Computed values

Within r2SCAN meta-GGA, VPt3Te8 (space group P2/m) (remark: doubtful: it includes the strain energy of another functional's geometry) is found to have a heat of formation of -0.4 eV/atom. Within vdW-DF-C09, Rb2InScF6 (space group Fm-3m) (remark: doubtful: it includes the strain energy of another functional's geometry) is found to have a heat of formation of -3.4 eV/atom.